Computed values

With WC, we obtain for MgSnSe2 (P4/mmm) (remark: doubtful: the cell and its end members may not have kept one structure) an E_mix (ref. SnSe and MgSe, both Fm3̄m) of 81.54 meV per atom.